{"compound": "LaAg2Sn", "space_group": "P63/mmc", "system": "(11-20) surface, 11.9 Å film", "method": "PBEsol", "workfunction [eV]": 3.8}
{"compound": "CaPdAuAg", "space_group": "#119", "method": "PBEsol", "elastic stiffness constant C13 [GPa]": 83.71, "elastic stiffness constant C33 [GPa]": 144.0, "elastic stiffness constant C44 [GPa]": 50.29, "Hill-averaged Poisson ratio": 0.330, "longitudinal wave velocity of the polycrystalline aggregate [km/s]": 3.809, "polycrystalline transverse sound velocity [km/s]": 1.918}